DFT results

ordered inverse spinel TiMg2O4 | DD-r2SCANH | energy by which the lowest direct gap exceeds the band gap with the DD-r2SCANH functional 0.00 eV
Ag23InBAs7S32 in P1 | r2SCANh | calculated bandgap 1.32 eV
Ag3Ge2Si3P6 in I-43m, (110) surface | DFT (r2SCAN) (remark: may be polar) | surface energy σ 1.01 J m-2
La3CoGa2 in P4/mmm, (203) surface | DFT (r2SCAN) | surface energy σ 1.04 J m-2
zircon-type VHoO4 | G0W0 from r2SCAN, before the exciton (remark: 4f levels left out) | calculated G₀W₀ quasiparticle gap (excitonic effects neglected) 5.20 eV
LuTmCl6 in #15, (110) facet | DFT (r2SCAN) | adsorption energy of CO calculated with this run's functional -0.55 eV
La8Rb8Cs16H4OF42 in #1 | DFT (r2SCAN) | net spin moment 0.00 μB/atom
NiLu in #63, (010) facet, nonmagnetic calculation | DFT (r2SCAN) | surface energy σ 1.13 J m-2
Ga3MnHf5 in #193 | DFT (r2SCAN) | ρ_calc 11.63 g/cc | ΔE vs. competing phases 130 meV per atom | crystal binding energy relative to isolated atoms 5.18 eV atom⁻¹ | Fermi-level density of states 0.60 per eV per atom
Sn3SiO5 in #4 | DFT (r2SCAN) | net spin moment 0.00 μB/atom
marcasite FeTe2 in #58 | DFT (r2SCAN) | area-weighted mean surface energy from the Wulff construction 0.77 J m-2 | Wulff area ratio A_{hkl}/A_total for the dominant form 60 % | flatness of the equilibrium crystal habit 1.15 | elongation of the equilibrium crystal shape 1.17 | Wadell sphericity of the Wulff polyhedron 0.88 | formation energy at a particle size of 5 nm 0.074 eV atom⁻¹
Mg6Ca2BaN6 in #162 | DFT (r2SCAN) | calculated Eg (direct) 2.30 eV